With GGA-PBEsol, we obtain for a neutral magnesium antisite on the palladium site (MgPd) (site 3 of 4) in Mg2FePd9 (P4/mmm, tetragonal) (supercell size: 48 atoms) an electronic density of states near the Fermi level (within about 0.4 eV) of 0.809 states/eV per atom, a spin polarization ratio near the Fermi energy of -12.37 % and a max. atomic spin moment ms of 3.224 μ_B.
Calculations on Ir4Ni5 (I4/mmm) with DFT-LDA yield an electronic density of states near the Fermi level (within about 0.4 eV) of 1.496 states/eV per atom.
With r2SCAN+SOC, we obtain for Re substituting for W in beta-WB (Cmcm) (1 in 14) an electronic density of states near the Fermi level (within about 0.4 eV) of 0.363 states/eV per atom.
With AM05, we obtain for a substitutional hafnium impurity at the indium site (HfIn) in Ti2InN MAX phase (25% Hf doping) an electronic density of states near the Fermi level (within about 0.4 eV) of 0.655 states/eV per atom.
With optB88-vdW, we obtain for Zn substituting for Cu in Cu2NiAsS4 (I-42m) (1 in 8) an electronic density of states near the Fermi level (within about 0.4 eV) of 0.537 states/eV per atom.
With r2SCAN+D3(BJ)-ATM+SOC, we obtain for TaNbC2 (P-1, triclinic) an electronic density of states near the Fermi level (within about 0.4 eV) of 0.328 states/eV per atom.
Calculations on NbW2S3Se3 (P3m1, trigonal) with r2SCAN+rVV10 yield an electronic density of states near the Fermi level (within about 0.4 eV) of 0.254 states/eV per atom.
With r²SCAN, we obtain for CaPtSb (Pnma, orthorhombic) an electronic density of states near the Fermi level (within about 0.4 eV) of 0.381 states/eV per atom.
With r2SCAN+D3(BJ)-ATM, we obtain for a neutral O interstitial in CuI3 (P-1) (32-atom cell) an electronic density of states near the Fermi level (within about 0.4 eV) of 0.501 states/eV per atom.
With SOGGA11, we obtain for Pd12Ag3Ge (P4/mmm, tetragonal) an electronic density of states near the Fermi level (within about 0.4 eV) of 0.928 states/eV per atom.
With PBEsol+SOC, we obtain for a substitutional lanthanum impurity at the uranium site (LaU) (next to 2 Fe and 12 Si) in U3Fe2Si7 (P2/m, monoclinic) (1 out of 6) an electronic density of states near the Fermi level (within about 0.4 eV) of 1.269 states/eV per atom, a M_tot per cell of 4.417 μ_B, a max. atomic spin moment ms of 1.167 μ_B and a maximum on-site orbital magnetic moment (absolute value) of 1.722 μ_B.
With r²SCAN, we obtain for Sr4Pb4Si3Ge (Pm, monoclinic) an electronic density of states near the Fermi level (within about 0.4 eV) of 0.495 states/eV per atom and a mixing enthalpy with respect to Pnma SrPbSi and Pnma SrPbGe of 0.015 meV/atom.
With GGA-PBEsol, we obtain for Co substituting for Al (12-fold site) in Mn3Al10 (P63/mmc) (1 in 20) an electronic density of states near the Fermi level (within about 0.4 eV) of 0.612 states/eV per atom, a spin polarization ratio near the Fermi energy of 7.74 %, a M_tot per cell of 2.101 μ_B and a max. atomic spin moment ms of 0.425 μ_B.
Calculations on Sr2Mn4Si3Ge (Amm2, orthorhombic) with GGA-PBEsol yield an electronic density of states near the Fermi level (within about 0.4 eV) of 0.618 states/eV per atom, a spin polarization ratio near the Fermi energy of -31.02 %, a modulus of rigidity (Hill average) of 59.89 GPa, a Hill-averaged Young's modulus of 144.2 GPa, a largest normal-mode wavenumber at the simulation cell's Brillouin-zone center of 379.8 1/cm and a max. atomic spin moment ms of 2.007 μ_B.
With r2SCAN+SOC, we obtain for a neutral missing aluminum atom (VAl) (site 1 of 2) in GaAl4Se7 (Pmn21, orthorhombic) (supercell size: 24 atoms) (remark: doubtful: the average over energy may be far from the value at the Fermi level itself, and can even change the other way) an electronic density of states near the Fermi level (within about 0.4 eV) of 0.206 states/eV per atom.
With GGA-PBEsol, we obtain for a neutral titanium antisite on the indium site (TiIn) in Ti2Ir2In (P4/mbm, tetragonal) (supercell size: 30 atoms) an electronic density of states near the Fermi level (within about 0.4 eV) of 0.667 states/eV per atom.
Calculations on a neutral Ag vacancy (site 1 of 2) in PdAg3 (Pmmn) (32-atom cell) with GGA-PBEsol yield an electronic density of states near the Fermi level (within about 0.4 eV) of 0.282 states/eV per atom.
Calculations on Mo2Al2B7C (Fmm2, orthorhombic) (small pair separation) with r2SCAN+SOC yield an electronic density of states near the Fermi level (within about 0.4 eV) of 0.257 states/eV per atom.
With BEEF-vdW, we obtain for Ti17PbO18 (R3m, rhombohedral) an electronic density of states near the Fermi level (within about 0.4 eV) of 0.239 states/eV per atom.
With GGA-PBEsol, we obtain for a substitutional palladium impurity at the nickel site (PdNi) (site 1 of 2) in Ni3Al2 (Fdd2, orthorhombic) (1 out of 18) an electronic density of states near the Fermi level (within about 0.4 eV) of 0.622 states/eV per atom.
Calculations on a neutral missing tin atom (VSn) in SrRhSn (P4/nmm, tetragonal) (supercell size: 24 atoms) with TASK yield an electronic density of states near the Fermi level (within about 0.4 eV) of 0.652 states/eV per atom.
Calculations on Mg3HfZr2Ni3 (Amm2, orthorhombic) with DFT-LDA yield an electronic density of states near the Fermi level (within about 0.4 eV) of 0.872 states/eV per atom.
With optPBE-vdW, we obtain for a substitutional magnesium impurity at the silver site (MgAg) (next to 6 Ag and 6 Co) in Co5Ag3 (P1, triclinic) (1 out of 12) an electronic density of states near the Fermi level (within about 0.4 eV) of 1.097 states/eV per atom, a spin polarization ratio near the Fermi energy of -70.99 %, a M_tot per cell of 32.21 μ_B and a max. atomic spin moment ms of 1.683 μ_B.
With DFT-LDA, we obtain for F substituting for O in KLaTa2O6 (Fm-3m) (16.7% F) an electronic density of states near the Fermi level (within about 0.4 eV) of 0.361 states/eV per atom.
Calculations on Ag7Al (P-1) with GGA-PBEsol yield an electronic density of states near the Fermi level (within about 0.4 eV) of 0.274 states/eV per atom.
Calculations on Pt3Pd2Ga (C2/m, monoclinic) with r²SCAN yield an electronic density of states near the Fermi level (within about 0.4 eV) of 0.886 states/eV per atom.
With HSE03, we obtain for CuZnAs (F-43m, cubic) an electronic density of states near the Fermi level (within about 0.4 eV) of 0.194 states/eV per atom.
Calculations on a neutral gallium antisite on the zinc site (GaZn) (site 1 of 2) in Zn3GaO4 (I-42m, tetragonal) (supercell size: 32 atoms) with SOGGA yield an electronic density of states near the Fermi level (within about 0.4 eV) of 0.108 states/eV per atom.
With GGA-PBEsol, we obtain for a neutral missing zirconium atom (VZr) (next to 12 Zr) in MgZr3 (P4/mmm, tetragonal) (supercell size: 36 atoms) an electronic density of states near the Fermi level (within about 0.4 eV) of 1.029 states/eV per atom.
Calculations on χ-WCo3 with HSE12s (remark: doubtful: the run may have ended in a false, metastable or unconverged electronic or spin state) yield an electronic density of states near the Fermi level (within about 0.4 eV) of 0.400 states/eV per atom, a spin polarization ratio near the Fermi energy of -7.37 % and a max. atomic spin moment ms of 2.424 μ_B.
Calculations on LaIrAl2 (R3m) with MGGAC yield an electronic density of states near the Fermi level (within about 0.4 eV) of 0.642 states/eV per atom.
Calculations on a substitutional aluminum impurity at the cobalt site (AlCo) (site 6 of 7) in Co7Pd2Ni5 (P3m1, trigonal) (14.3% Al doping) with GGA-PBEsol yield an electronic density of states near the Fermi level (within about 0.4 eV) of 1.286 states/eV per atom, a spin polarization ratio near the Fermi energy of -56.91 %, a M_tot per cell of 12.41 μ_B and a max. atomic spin moment ms of 1.698 μ_B.